Simulation summary

| Formula | Symmetry | Case | Theory | Result |
|---|---|---|---|---|
| hexagonal SrCuGa | P6₃/mmc, no. 194 | - | PET-OMAD-S (machine-learned potential) | compression modulus 42 GPa |
| CHCl3 | P63 | at 8 GPa | GLLB-SC | conduction-band effective mass 1.10 mₑ |
| trigonal TiW₂S₂Se₄ | P3m1, no. 156 | - | r²SCAN+D3(BJ) | average DOS within approximately ±0.2 eV of the Fermi level 0.269 states/eV per atom |
| Pt5PdCo6 | Immm | - | DFT-PBEsol | net spin moment 1.11 μ_B/atom |